Simulation summary

ceria (CeO2) (Fm-3m), Cr interstitial defect (Cr_i) / HSE06 hybrid DFT (remark: this charge state isn't settled) / distance from the Cr atom to its nearest neighbour, O (charge +5): 1.70 Å / distance from the Cr atom to its nearest neighbour, O (charge +4): 1.81 Å / distance from the Cr atom to its nearest neighbour, O (charge +3): 1.98 Å / distance from the Cr atom to its nearest neighbour, O (charge +2): 2.19 Å
the transition state of the gas-phase ligand exchange AlH(CH3)2 + Zn(C2H5)2 → AlH(C2H5)(CH3) + Zn(C2H5)(CH3), singlet path / ωB97X-D3(BJ) / Al-C distance (breaking bond): 2.05 Å / Al-C Mayer bond order (breaking bond): 0.76 / Zn-C distance (breaking bond): 2.13 Å / Zn-C Mayer bond order (breaking bond): 0.54 / Al-C distance (forming bond): 2.18 Å / Al-C Mayer bond order (forming bond): 0.50
amorphous Al2O3 with 7.2 OH/nm², reaction [CHO2]* + MoCl5 → Cl* + [CHO2]MoCl4* at a full inhibitor layer of HCOOH (bound by HCOOH + OH* → CHO2* + H2O; 4.5 per nm²), 1.11 nm² slab cell, gas phase at 10 Pa / transition-state theory on r2SCAN+rVV10 (remark: not checked against measurements; an unconfirmed saddle; one patch of a glass that a learned potential made; the slab has a lower form; with estimated vibrations) / log10 of the prefactor of the reaction from the adsorbed state in s⁻¹ (400 °C): 13.4 / log10 of the rate constant of the reaction from the adsorbed state in s⁻¹ (400 °C): 3.3
interstitial Li in amorphous SiOCN containing 11% H, +1 charge state, average over supercells / r2SCAN+rVV10 on r2SCAN geometries (remark: not checked against measurements; the glass is a bond-switching model) / barrier to migrate 10 Å from its lowest site: 0.89 eV
gas-phase dissociation GaMe2(nBu)⁻ → GaMe(nBu) + CH3⁻ / ωB97M-V//ωB97X-D3(BJ) (remark: not checked against measurements; the ion is at best metastable) / dissociation energy at 0 K: 3.06 eV
gas-phase reaction GaCl3(NH2Me) → GaCl3 + MeNH2 / r2SCAN-D4//PBE0-D3(BJ) (remark: this method missed its lab check) / bond dissociation enthalpy at 298 K: 148.0 kJ/mol
gaseous ZnH(OMe), name: hydrido(methoxo)zinc / ωB97M-V//ωB97X-D3(BJ) (remark: not checked against measurements; the ion is at best metastable) / adiabatic electron affinity: -0.10 eV / anion vertical detachment energy: 0.77 eV
Ru (P6_3/mmc), under (0001)[1-100] shear, all other stress components relaxed / r2SCAN meta-GGA / strain energy (at 17.5% shear strain): 178.1 meV/atom
clean TiC(100), reaction MoO2Cl2 → MoOCl2* + O*, supercell area of 1.21 nm² / r2SCAN+rVV10 / Bader charge of the reacting Ti atom at the transition state: 1.79 e / Bader charge of the reacting C atom at the transition state: -0.63 e / Bader charge of the reacting Mo atom at the transition state: 1.94 e / Bader charge of the reacting O atom at the transition state: -1.15 e
elementary step HCOOH* + F* → HCOO* + HF* on Mo(110) / rev-vdW-DF2 (remark: not checked against measurements) / reaction energy (each species adsorbed separately): 0.54 eV
splitting of surface-bound TiF2 into surface-bound TiF and one fluorine adatom on the silicon/titanium-terminated (131) face of C54 TiSi2 (a-axis shortest, c-axis longest) / RPBE//rev-vdW-DF2 (remark: the saddle has no imaginary mode on a rigid slab; the surface itself rearranges) / activation barrier from the adsorbed reactant: 1.21 eV
Al/Rh-terminated RhAl(110) with adsorbed Al(C2H5)3 / RPBE//rev-vdW-DF2 (remark: the same calculation in rev-vdW-DF2 missed its lab check) / adsorption energy (negative if bound): -0.16 eV / formation energy (against Al(s), CH4(g) and H2(g)): 4.80 eV
Al7BN8 (Cm), As-for-B substitution (As_B), atomically ordered alloy / r2SCAN with HSE06 band edges / zero phonon line (electron capture at charge +1): 2.65 eV / relaxation energy (electron capture at charge +1): 1.32 eV / mean phonon energy (electron capture at charge +1): 62 meV / lower bound on the Huang Rhys factor (electron capture at charge +1): 21.3 / classical barrier to nonradiative capture (electron capture at charge +1): 0.33 eV / emission width at 300 K (electron capture at charge +1): 0.74 eV
thermal ALD of Rh on Rh(111) from Rh(EtCp)(chd), then H2, doses: 10 Pa for 2 s then 100 Pa for 10 s, with 5 s purges, chd: 1,3-cyclohexadiene / a mean-field microkinetic model on rev-vdW-DF2 (worse than guessing on published processes) (remark: this model missed its lab check; the model has no sink for the precursor's carbon, so any that stays limits growth; no growth of Rh; that may be false, as this functional puts deposition too far uphill) / net Rh growth per cycle (100 °C): 0.00 atoms/nm²
Hf0.5Zr0.5O2 in the monoclinic P21/c phase with cation-site fractions of 3.12% La and 3.12% Sc and a compensating O-site vacancy fraction of 1.56%, relaxed lattice parameters and positions (zero stress), one Hf15Zr15LaScO63 SQS, no configurational averaging / r2SCAN+rVV10 / density: 7.790 g/cm³ / effective polar phonon frequency: 339 cm-1
monoclinic P21/c ZrO2 with 3.12% cation-site Ba doping and 1.56% of O sites vacant for charge compensation, Zr31BaO63 SQS supercell, one configuration, matched to the polar phase's (001) plane at +1% biaxial strain, own lowest-energy orientation / DFT-LDA (remark: not checked against measurements) / shortest edge of the pseudocubic cell: 5.067 Å / middle edge of the pseudocubic cell: 5.204 Å / longest edge of the pseudocubic cell: 5.284 Å